First-principles data

| formula | symmetry | system | theory | remark | result | expt. |
|---|---|---|---|---|---|---|
| Cd3HgSTe3 | R3m | - | DFT (r2SCAN) | doubtful: the gap is so narrow that the bands may be inverted | average electron effective mass 0.04 m0 | - |
| SrCaCu2Ga2 | P-3m1 | - | hybrid DFT (HSE06) | - | computed E_gap 0.00 eV | - |
| K6B2AsP3 | P1 | - | revM06 | - | computed Eg^dir 3.748 eV | - |
| Mg4IrAuIn2 | P-6m2 | - | DFT (PBEsol) | - | E_f -0.33 eV per atom | - |
| GaPSSe3 | P1 | - | DFT (PBEsol) | - | computed Eg^dir 1.808 eV | - |
| Ti3InN | Pm-3m | +2% biaxial strain in the (001) plane | DFT (PBEsol) | - | volume per atom 14.5 Å³/atom | - |
| CoPt | R-3m | on the lattice of RhPt | DFT (PBEsol) | - | average nearest-neighbor distance ⟨dNN⟩ 2.598 Å; mean Co-site bond distance (CN = 12) 2.660 Å | - |
| Y4Se3S3 | Pmc21 | - | TM | doubtful: it includes the strain energy of another functional's geometry | E_f -2.10 eV per atom | - |
| zinc-blende magnesium telluride | - | - | DFT-LDA | - | static εr 7.8 | MgTe (β, wurtzite, P63mc): static permittivity = 6.1 |
| VPSe | Immm | - | DFT (r2SCAN) | doubtful | incompressibility 121 GPa | - |
| B4N3P | Pm | - | DFT (PBEsol) | - | average electron effective mass 0.42 m0 | - |
| ZrTi2S3Se3 | P3m1 | - | DFT-LDA | - | DOS within ~0.2 eV of EF 0.210 states/eV per atom | - |